First-principles data

Crystal & Symmetry & System & Functional & Mean density of states in a window of roughly ±0.2 eV centred on E_F [states/eV per atom] \\
\hline
IrAlO4 & Cmmm & (100)-oriented surface, d_slab = 9.3 Å & PBEsol & 0.523 \\
Pt8Pd & - & (110)-oriented film, slab thickness ca. 12 Å, Miller indices {100} referred to the underlying cubic lattice & HSE06 & 1.212 \\
Ta3Mo5 & I4mm & (100) surface, 6.7 Å film & r2SCAN & 0.949 \\
Y3C2 & R-3m & (11-20)-oriented surface, d_slab = 3.6 Å & AM05 & 0.550 \\